Computed values

Formula  Functional  Mean electronic relative permittivity
orthorhombic NaOH  GGA-PBE  2.337